Computed values

r2SCAN predicts that Pb3SiO8(211) (Immm, #71) has a surface energy γ of 0.6 J m-2.

r2SCAN+rVV10 gives the (011) surface of Sr2CaAs2 (Ibam) a surface energy γ of 0.8 J m-2.

r2SCAN predicts that V13Re2(111) (P-1, #2) has a surface energy γ of 3.0 J m-2.

r2SCAN predicts that the (0001) surface of Zr2Se (P63/mmc) has a surface energy γ of 1.3 J m-2.

r2SCAN gives HfNi2Si3(116) (I4/mmm, #139) (no spin) a surface energy γ of 2.0 J m-2.

PBEsol predicts that V3Fe(221) (Pm-3n, #223) (no spin) has a surface energy γ of 3.4 J m-2.

r2SCAN predicts that Ti6InBi(312) (Pm-3, #200) has a surface energy γ of 1.7 J m-2.

r2SCAN gives LiCa3Ni(301) (Pnma, #62) (no spin) a surface energy γ of 0.4 J m-2.

r2SCAN+rVV10 gives GaSiTe3(0001) (P-31m, #162) a surface energy γ of 0.1 J m-2.

r2SCAN+rVV10 gives the (310) surface of SrSn3Se4 (Pm-3m) a surface energy γ of 0.4 J m-2.

r2SCAN+U gives ZnNiSi2O6(110) (C2/c, #15) a surface energy γ of 1.1 J m-2.

r2SCAN predicts that the (201) surface of Sc2Mn3Al (C2) has a surface energy γ of 1.8 J m-2.

r2SCAN predicts that Sc2Ti2N3(201) (C2/m, #12) has a surface energy γ of 1.6 J m-2.

r2SCAN gives Lu4Zr3O12(20-1) (P-1, #2) a surface energy γ of 1.2 J m-2.

r2SCAN predicts that Y3Au4Ga7(001) (C2/m, #12) has a surface energy γ of 1.0 J m-2.

r2SCAN+rVV10 gives YMo2SbO9(10-1) (C2/c, #15) a surface energy γ of 0.6 J m-2.

r2SCAN gives V12CrSi3(103) (Pmmm, #47) a surface energy γ of 2.7 J m-2.

r2SCAN gives the (10-11) surface of LiCu6 (R-3) a surface energy γ of 1.5 J m-2.

r2SCAN gives ZrNb3C4(01-18) (R-3m, #166) a surface energy γ of 1.6 J m-2.

r2SCAN predicts that the (100) surface of CrSi (P213) has a surface energy γ of 1.9 J m-2.

r2SCAN+rVV10 gives Ru5Rh3(021) (Pmm2, #25) a surface energy γ of 3.3 J m-2.

r2SCAN predicts that Fe4Al(100) (I4/m, #87) has a surface energy γ of 2.2 J m-2.

r2SCAN+rVV10 predicts that HgCd2Te3(100) (Cmc21, #36) has a surface energy γ of 0.3 J m-2.

r2SCAN predicts that the (112) surface of Co5B2P (I4/mcm) has a surface energy γ of 1.9 J m-2.

r2SCAN+rVV10 predicts that Sc4TeS2(01-18) (R-3m, #166) has a surface energy γ of 0.8 J m-2.

r2SCAN gives CdZnTe2(100) (I-42d, #122) a surface energy γ of 0.4 J m-2.

r2SCAN gives Ce2Co3Ga5(021) (Ibam, #72) a surface energy γ of 1.4 J m-2.

r2SCAN gives La2Al7(20-3) (C2/m, #12) a surface energy γ of 0.9 J m-2.

r2SCAN predicts that Dy3CuO(011) (Cmcm, #63) has a surface energy γ of 1.3 J m-2.

r2SCAN predicts that Fe2Co3Al(11-20) (P-3m1, #164) has a surface energy γ of 2.6 J m-2.

r2SCAN predicts that the (10-14) surface of La2InTe (R-3m) has a surface energy γ of 0.5 J m-2.

r2SCAN gives Nb3Mo(111) (Fm-3m, #225) a surface energy γ of 2.7 J m-2.